Simulation summary

Calculations on Th2Pd2In [P4/mbm, No. 127] with DFT (r2SCAN) yield a lattice constant a of 7.895 Å, a unit-cell edge length c of 3.858 Å, a theoretical density of 10.94 g/cm3, a mean nearest-neighbour (NN) spacing of 2.934 Å and a minimum interatomic distance of 2.861 Å.
Calculations on neutral antisite S on the Se sublattice in Sb4SSeTe4 [R3m, No. 160] (40-atom simulation cell, with respect to the elemental phases) with rVV10 yield a formation enthalpy of -0.08 eV.
With DFT-PBEsol, we obtain for CaCu2Zn2 [I4/mmm] an average DOS within approximately ±0.4 eV of the Fermi level of 0.459 states/eV per atom.
With TPSS, we obtain for As substituting for S in MgAg2TiS4 [I-4] (1 in 16) a total spin moment ms of the cell of 1 μ_B and a largest atomic spin magnetic moment of 0.231 μ_B.
With hybrid DFT (HSE06), we obtain for Ti3Ta3GeSi2 [P-62m] a calculated energy band gap of 0.00 eV.
With DFT-PBEsol, we obtain for Ag2Cu5Al5 [P3m1, No. 156] an average DOS within approximately ±0.4 eV of the Fermi level of 0.314 states/eV per atom.
Calculations on W substituting for Ta (site 1 of 3) in TiTa3Nb2C3 [P3m1] (1 in 12) with r2SCAN+D3(BJ)-ATM yield an average DOS within approximately ±0.4 eV of the Fermi level of 0.421 states/eV per atom.
Calculations on Sn6Si5C [Cm] with PET-OMat-S (machine-learned potential) yield a formation energy per atom of 0.31 eV atom⁻¹.
With DFT (r2SCAN), we obtain for Ba2RuN2 [I4/mmm] a lattice constant a of 4.164 Å and a unit-cell edge length c of 13.09 Å.
Calculations on a Sr2TiPtO6(100) slab [I4/m, No. 87] (11.0 Å thin film) with hybrid DFT (HSE06) yield an E_vac − E_VBM of 6.48 eV.
With DD-RSH-CAM, we obtain for Hg2NCl [P63/mmc] a calculated energy band gap of 3.43 eV.
Calculations on a Zr-on-Sr substitution in SrPdSn3 [I4mm, No. 107] (substitution level 1/5) with DFT (r2SCAN) yield a lattice constant a of 4.816 Å, a unit-cell edge length c of 11.29 Å, a doped-site bond distance d_avg, averaged over the 17 nearest neighbours of 3.762 Å and a relative variation of the volume per atom of -0.639 %.
Calculations on FeIrPt6 [I4/mmm] with HISS yield a calculated energy band gap of 0.00 eV.
With HISS, we obtain for a Ni-on-Si substitution (3-fold site) in LaPtSi2 [C2/c, No. 15] (substitution level 1/16) an average DOS within approximately ±0.4 eV of the Fermi level of 0.302 states/eV per atom.
With DFT (r2SCAN), we obtain for Cs4CaF5 [I4/m, No. 87] an average DOS within approximately ±0.2 eV of the Fermi level of 0.149 states/eV per atom.
Calculations on a Hf-on-Sc substitution (site 2 of 2) in Sc2TiVO6 [R3, No. 146] (dopant: Hf, 25%) with LDA+U (remark: not the ground state; doubtful) yield a total spin moment ms of the cell of 5 μ_B and a largest atomic spin magnetic moment of 2.052 μ_B.
With hybrid DFT (HSE06), we obtain for Fe substituting for Si in CsCl-type CoSi [Pm-3m] (1 in 16) an energy of substitution of -1.19 eV.
With evGW0@r2SCAN, we obtain for a neutral As interstitial in BeAs2 [P21/c] (48-atom cell) a calculated largest spacing between adjacent energy levels near the Fermi level of 0.887 eV and a calculated electronic gap between occupied and empty levels of 0.887 eV.
With hybrid DFT (HSE06), we obtain for ZnBi2MnO6 [R3, No. 146] a lattice constant a of 5.531 Å and a unit-cell edge length c of 13.74 Å.
Calculations on a Rh-on-Sr substitution in tetragonal strontium hafnate [I4/mcm, No. 140] (substitution level 1/6) with SOGGA yield a calculated largest spacing between adjacent energy levels near the Fermi level of 2.256 eV and a calculated electronic gap between occupied and empty levels of 0.000 eV. In experiments on undoped SrHfO3 (cubic perovskite, Pm-3m), the band gap is 6.1 eV.
Calculations on Nb4Mn5Al [P4/mmm, No. 123] with MACE-MPA-0 (machine-learned potential) yield a lowest optical-branch frequency at the BZ center (negative for an imaginary mode) of 63.92 cm-1.
With DFT (r2SCAN), we obtain for a vanadium-on-In substitution (4-fold site) in tetragonal indium monotelluride [I4/mcm, No. 140] (substitution level 1/16) a lattice constant a of 8.570 Å, a unit-cell edge length c of 7.168 Å, a doped-site bond distance d_avg, averaged over the 4 nearest neighbours of 2.679 Å and a relative variation of the volume per atom of -0.949 %.
Calculations on In2Ga2BAs5 [Cm, No. 8] with DFT (r2SCAN) yield a formation energy per atom of -0.23 eV atom⁻¹.
With DFT (r2SCAN), we obtain for a Sc3NiC4(100) slab [Immm, No. 71] (8.5 Å thin film) a calculated energy band gap of 0.00 eV. Experimentally, bulk Sc3NiC4 (Immm) has a band gap of 0 eV (a metal, no gap).
With hybrid DFT (HSE06), we obtain for a (010) slab of monocalcium aluminate (CaAl2O4) [P2_1/m, No. 11] (3.8 Å thin film) a calculated energy band gap of 5.08 eV.
Calculations on Zr2NiZn3 [P6_3/mmc, No. 194] with DFT-PBEsol yield an average DOS within approximately ±0.4 eV of the Fermi level of 0.872 states/eV per atom, a modulus of rigidity (Hill average) of 76.34 GPa, a VRH-averaged elastic modulus E of 192.3 GPa, an elastic stiffness constant C11 of 221.7 GPa, an elastic stiffness constant C12 of 88.52 GPa and an elastic stiffness constant C13 of 81.28 GPa.
Calculations on Nb2MnRu3 [P4/mmm, No. 123] with DFT-PBEsol yield a cell volume per atom of 14.8 Å3/atom.
With DFT (r2SCAN), we obtain for a Zr3Nb2N5(100) slab [C2/m, No. 12] (9.2 Å thin film) an average DOS within approximately ±0.2 eV of the Fermi level of 0.447 states/eV per atom.
With DFT (r2SCAN), we obtain for a neutral Ru vacancy in RuPtGa2 [P4/mmm] (32-atom cell) a largest host-atom relaxation distance of 0.067 Å.
Calculations on a (100) thin film of WMo (film thickness ~8 Å) with DFT-PBEsol yield a vacuum work function of 4.14 eV.
Calculations on the (010) surface of Sc2Pt4AlSi [Amm2] (3.5 Å film) with hybrid DFT (HSE06) (remark: doubtful) yield an average DOS within approximately ±0.2 eV of the Fermi level of 0.439 states/eV per atom.
With DFT-PBEsol, we obtain for YNiAl3 [Pnma, No. 62] a cell volume per atom of 17.1 Å3/atom.